Computed values

| Crystal | Case | Functional | Remark | Isotropic hyperfine constant a_iso of ¹³⁹La [MHz] | ¹³⁹La dipolar hyperfine term A_dip (A∥ = A_iso + 2A_dip) [MHz] |
|---|---|---|---|---|---|
| hexagonal lanthana | Hf–Hf defect pair (Hf_La–Hf_La), charge +1, spin 1/2, about C1 symmetry, nucleus: La with 7 O at 2.39 to 2.63 Å, 4.01 Å from the atom with the most spin | hybrid DFT (HSE06) | this charge is never the stable one; the isotropic part lacks core polarization | 20.0 | 0.52 |